Calculations on the decomposition of adsorbed SiH3Cl to adsorbed SiH3 and adsorbed Cl on silicon-terminated Mo3Si(110) with 8.9 preadsorbed silicon atoms per square nanometer (1.35 nm² cell) with r2SCAN+rVV10//rev-vdW-DF2 (remark: the same calculation in rev-vdW-DF2 missed its lab check on clean surfaces' barriers; it binds differently on the clean surface) yield an energy of the transition state less that on the clean surface, both relative to the gas of 1.52 eV.
With r2SCAN+rVV10, we obtain for a top Ga atom (originally bonded to 3 N and 2 Cl) carrying 2 SCH3 (the surface has 2 Cl fewer) on GaN(0001), with three Cl for every four top Ga atoms (1.05 nm² cell) (remark: a state may be metastable; the polar slab has an unscreened field) a Bader charge of the Ga atom of 1.60 e, a total Bader charge of the ligands of -0.72 e, an outward displacement of the Ga atom of -0.05 Å, a length of the Ga atom's shortest bond to the surface of 1.95 Å and a number of the Ga atom's remaining bonds to the surface of 3.
With HSE06 on r2SCAN geometries, we obtain for Zn2SnO4 (P4122) with W on 25% of the Sn sites (3.1×10²¹ cm⁻³) (periodic array of neutral dopants, at the undoped r2SCAN lattice, no spin-orbit coupling) (remark: not checked against measurements) a shift on doping of the lowest level into which the valence band edge splits (majority spin) of -0.121 eV, a spectral weight of the lowest level into which the valence band edge splits (majority spin) of 27 %, a shift on doping of the second-lowest level into which the valence band edge splits (majority spin) of 0.011 eV and a spectral weight of the second-lowest level into which the valence band edge splits (majority spin) of 68 %.
Calculations on an O vacancy with added N near the interface of amorphous Al2O3 on amorphous InGaZnO4 (2.0 Å into the amorphous Al2O3 from interface 2) with HSE06 (remark: one site in one model; the passivant doesn't stay bonded at the defect; includes a wider rearrangement of the stack; an unsure charge correction; its depth differs with its charge; this method missed its lab check) yield a transition level above valence band of amorphous InGaZnO4 (+5/+4) of 1.05 eV and a transition level above valence band of amorphous InGaZnO4 (+4/+1) of 1.58 eV.
Calculations on the reaction Pt(CH3)2(CO)2(g) + 2 (CH3)2NNH2(g) → Pt(s) + 2 CH3NCH2(g) + 2 HCN(g) + 2 CO(g) + 5 H2(g) with ωB97M(2) with measured sublimation enthalpies (remark: the same calculation in ωB97M-V missed its lab check) yield a reaction enthalpy at 298 K of 3.21 eV.
Calculations on the band of the bend of OH bonded to Si (mixed with the Si-O stretch of OH bonded to Si; motion of the slab's own bonds; one mode per cell) at the reacting site before the step O-H* + GaMe3 → O-GaMe2* + CH4 on α-cristobalite SiO2(101) with 4.9 single silanols per nm² (1.6 nm² cell) with rev-vdW-DF2 (remark: such values missed their lab check in r2SCAN+rVV10) yield a harmonic wavenumber of 976 cm-1.
Calculations on the exchange reaction NiCl2(g) + GeH4(g) → NiHCl(g) + GeH3Cl(g) with r2SCAN-D4//ωB97X-D3(BJ) (remark: not checked against measurements; the saddle lies below the separated products) yield an activation enthalpy at 298 K (from separated reactants, triplet path) of 57.7 kJ/mol.
With r2SCAN+rVV10, we obtain for the ligand transfer F* + Sn(acac)2 → acac* + SnF(acac), which hands acac to a top Mg atom (originally bonded to 5 F) on MgF2(110) (1.58 nm² cell) (remark: not checked against measurements) an adsorption energy before reaction (negative if bound) of -1.45 eV, a reaction energy (from the separated reactants to the separated products) of -0.58 eV, a reaction energy (from the separated reactants to the adsorbed products, before desorption) of -1.03 eV and a desorption energy of the gaseous product of 0.45 eV.
Calculations on the gas-phase ion-pair formation e⁻ + Sb(NMe2)2 → Sb(NMe2)⁻ + NMe2⁺ (rearranged) + e⁻ with CCSD(T)//ωB97X-D3(BJ) (remark: not checked against measurements) yield a thermochemical threshold energy at 0 K of 6.78 eV.
With r2SCAN with half a core hole, we obtain for an O atom (of a hydroxyl; neighbours Ga at 1.87 Å (which has 4 O), In at 2.19 Å (5 O); H at 0.999 Å; 1.0 Å from the defect) at interstitial H (charge +1; as a hydroxyl; nearest metals Ga at 2.4 Å, In at 2.6 Å, Ga at 2.7 Å, Ga at 2.9 Å and Ga at 3.0 Å) in amorphous indium gallium oxide with an atomic In:Ga ratio of 1:5 (remark: such values missed their lab check; a learned potential made the glass) a shift of the onset of the O K-edge absorption (relative to the same atom without the defect) of 1.26 eV and a shift of the centroid of the O K-edge absorption (relative to the same atom without the defect) of 1.08 eV.
With PBEsol, we obtain for a Re monomer on bare GaAs(110) (unreacted with the surface) (remark: the same calculation in r2SCAN+rVV10 missed its lab check) a binding energy against the free atom (positive if bound) of 4.65 eV.
With LAK on r2SCAN geometries, we obtain for Pb-doped Si3Ge (P-4m2, 1.5×10²¹ cm⁻³, 12.5% of Ge sites substituted) (ordered alloy, periodic array of neutral dopants, at the undoped r2SCAN lattice, no spin-orbit coupling) (remark: not checked against measurements) a shift of the valence band edge on doping (aligned at the host's cores) of 0.119 eV, a spectral weight kept by the valence band edge of 93 %, a share of the valence band edge on Pb of 8.3 %, a shift of the conduction band edge on doping (aligned at the host's cores) of -0.116 eV, a spectral weight kept by the conduction band edge of 91 % and a share of the conduction band edge on Pb of 9.7 %.